hybrid DFT (HSE06) predicts that interstitial Cl at the Al0.25Ga0.75N/GaN(0001) interface (2.85×10¹⁴ cm⁻²) (remark: a nearly equal site gives another shift) has a segregation energy (from the interior of GaN) of -0.08 eV, a segregation energy (from the interior of Al0.25Ga0.75N) of -0.07 eV, a partition energy (inside Al0.25Ga0.75N less inside GaN) of -0.01 eV and a shift of the band offsets (Al0.25Ga0.75N less GaN) of 1.15 eV.
hybrid DFT (HSE06) predicts that substitutional Sb on the Si site at the type-B NiSi2/Si(111) interface (1.95×10¹⁴ cm⁻²) (remark: a nearly equal site gives another shift; the reference site may not be converged; a lone dopant may differ; an idealized interface; the same calculation in r2SCAN failed its lab check) has a segregation energy (from the interior of Si) of -0.77 eV, a segregation energy (from the interior of NiSi2) of -1.42 eV and a partition energy (inside NiSi2 less inside Si) of 0.65 eV.